Calculated properties

crystal; space group; system; theory; DOS within ~0.4 eV of E_F [states/eV per atom]
V3CoNi2Si3; P3m1; -; mBEEF; 0.799
Pd3S4; Fd-3m; Se-on-S substitution, 1-in-32 replacement; r2SCAN; 0.420